Computed values

With ωB97X-D3(BJ), we obtain for gaseous IO2⁻ (singlet, anion of: iodine dioxide) a q_Hirshfeld(I) of 0.16 e and a partial charge per O atom (Hirshfeld) of -0.58 e. With ωB97X-D3(BJ), we obtain for gaseous IO2⁺ (singlet, cation of: iodine dioxide) a q_Hirshfeld(I) of 1.15 e and a partial charge per O atom (Hirshfeld) of -0.08 e. With ωB97X-D3(BJ), we obtain for gaseous IF2⁻ (singlet, anion of: iodine difluoride) a q_Hirshfeld(I) of -0.13 e and a partial charge per F atom (Hirshfeld) of -0.44 e. With ωB97X-D3(BJ), we obtain for gaseous ICN (name: cyanogen iodide) a q_Hirshfeld(I) of 0.22 e, a q_Hirshfeld(C) of 0.00 e and a q_Hirshfeld(N) of -0.22 e. With ωB97X-D3(BJ), we obtain for gaseous HI⁺ (doublet, cation of: hydrogen iodide) a q_Hirshfeld(I) of 0.83 e, a q_Hirshfeld(H) of 0.17 e, a Hirshfeld spin population on the I atom of 0.99 and a Hirshfeld spin population on the H atom of 0.01. With ωB97X-D3(BJ), we obtain for gaseous ICl⁺ (doublet, cation of: iodine monochloride) a q_Hirshfeld(I) of 0.77 e, a q_Hirshfeld(Cl) of 0.23 e, a Hirshfeld spin population on the I atom of 0.75 and a Hirshfeld spin population on the Cl atom of 0.25. With ωB97X-D3(BJ), we obtain for gaseous IF7 (name: iodine heptafluoride) a q_Hirshfeld(I) of 1.03 e, a least positive Hirshfeld partial charge among the fluorine atoms of -0.17 e and a max. Hirshfeld charge on one F atom of -0.10 e. With ωB97X-D3(BJ), we obtain for gaseous C6H5I⁺ (doublet, cation of: iodobenzene) a q_Hirshfeld(I) of 0.44 e, a Hirshfeld charge q of the C atom without C–H bonds of 0.00 e, a least positive Hirshfeld (stockholder) charge carried by any one CH group of 0.09 e, a highest Hirshfeld charge on any CH group of 0.17 e, a Hirshfeld spin population on the I atom of 0.42 and a Hirshfeld spin population on the C atom not bonded to H of 0.17.